{"compound": "HfTi2CrC4", "space_group": "C2/m", "method": "SevenNet-l3i5 (machine-learned potential)", "enthalpy of formation [eV atom⁻¹]": -0.60}
{"compound": "tetrataenite (NiFe)", "system": "niobium substituting for iron, 1 in 16", "method": "DFT (PBEsol)", "substitution energy E_sub [eV]": -0.31}
{"compound": "Ca7Sn2GeN2", "space_group": "Cmmm", "system": "neutral calcium vacancy defect (site 2 of 4), 24-atom cell", "method": "HSE03", "DOS within ~0.4 eV of EF [states/eV per atom]": 0.280}
{"compound": "Sc3FeIn3Ge2", "space_group": "P-62m", "system": "(10-10) facet, 12.2 Å film", "method": "DFT (PBEsol)", "average nearest-neighbor distance ⟨dNN⟩ [Å]": 2.689, "separation of the film's two opposite outermost atomic planes [Å]": 10.41, "shortest interatomic distance [Å]": 2.567}
{"compound": "MgCdTe2", "space_group": "P4/mmm", "method": "SCAN", "DOS within ~0.4 eV of EF [states/eV per atom]": 0.307, "ΔE_mix vs. Fm-3m CdTe and Fm-3m MgTe [meV/atom]": 9.916}
{"compound": "Sc3CoAg2", "space_group": "Cmmm", "system": "neutral silver vacancy defect (next to 6 Ag and 8 Sc), 36-atom cell", "method": "hybrid DFT (HSE06)", "DOS within ~0.4 eV of EF [states/eV per atom]": 0.565}
{"compound": "Mg2YSnN", "space_group": "P4/mmm", "system": "neutral Mg interstitial, 30-atom cell", "method": "DFT (r2SCAN)", "maximum host-atom displacement [Å]": 1.186}
{"compound": "CsRbTlSb", "space_group": "Imm2", "system": "(100) facet, 9.2 Å film", "method": "DFT (PBEsol)", "VBM depth below vacuum [eV]": 2.25}
{"compound": "WMoS2Te2", "space_group": "P2/m", "system": "sheet, 3 layers", "method": "optB88-vdW", "remark": "doubtful", "E_vac − E_CBM [eV]": 3.46}
{"compound": "Sr3AuSn3", "space_group": "P-1", "method": "r2SCAN+D3(BJ)-ATM+SOC", "DOS within ~0.4 eV of EF [states/eV per atom]": 0.283}
{"compound": "MnAlSi", "space_group": "Pnma", "system": "indium substituting for aluminum, 1 in 8", "method": "DD-PBE0+SOC", "calculated maximum gap around the Fermi energy [eV]": 0.797, "calculated electronic gap between occupied and empty levels [eV]": 0.797}
{"compound": "SrIn2Bi", "system": "(100) film, about 10 Å thick (on the ordered crystal's own axes), with Al for the outermost In", "method": "TM", "DOS within ~0.2 eV of EF [states/eV per atom]": 0.495}
{"compound": "ZrFeSb", "space_group": "P63mc", "system": "(11-20) facet, 10.8 Å film", "method": "GAM", "remark": "doubtful: it includes the strain energy of another functional's geometry", "E_surf [J/m²]": 1.20}
{"compound": "W3MoS2Se6", "space_group": "Cm", "system": "tantalum substituting for tungsten (next to 6 Se), 1 in 6", "method": "r2SCAN+D3(BJ)", "cell length a [Å]": 6.564, "b [Å]": 25.71, "lattice parameter c [Å]": 3.285, "average distance from the dopant site to its 6 nearest neighbors [Å]": 2.547, "volume change per atom [%]": 0.515}
{"compound": "CaMgCu", "space_group": "P21/c", "system": "tin substituting for magnesium, 1 in 8", "method": "DFT (r2SCAN)", "DOS within ~0.4 eV of EF [states/eV per atom]": 0.504}
{"compound": "Fe5Ir", "space_group": "P4/mmm", "system": "(101) facet, 8.0 Å film", "method": "DFT (PBEsol)", "DOS within ~0.2 eV of EF [states/eV per atom]": 1.148, "spin polarisation of the electronic states near the Fermi level [%]": 1.04, "maximum local spin moment [Bohr magnetons]": 2.910}